Q: What does HSE06@PBE give for the neutral hafnium vacancy (V_Hf) (8-fold site) in SnHf₂SiO₈ (space group I4̄m2) (24 atoms/cell) (remark: doubtful)?
A: The calculated largest gap near EF is 3.050 eV.

Task: estimate the PBE+D3(BJ) result for bismuth substituting for tellurium (Bi_Te) in Mo₂SSe₂Te (space group P3m1) (1-in-4 doping, with +1.6% equibiaxial strain parallel to (0001)).
Answer: substitutional energy 1.30 eV

Task: estimate the DFT (PBE) result for PtTiSi₂ (space group Pmn2₁).
Answer: cell volume per atom 14.6 Å³ per atom

Q: What does WC give for Co₃Ge₂SeS (space group R3m)?
A: The density of states N(E) averaged over approximately EF ± 0.4 eV is 0.690 states/eV per atom.